Ta4Re2MoIr (space group Pmmm, No. 47)
functional: PET-OMAD-S (machine-learned potential)
remark: doubtful: the cell and its end members may not have kept one structure
alloy formation enthalpy from the Pmmm parent compounds Ta4Mo3Ir and Ta4Re3Ir: -13.56 meV atom⁻¹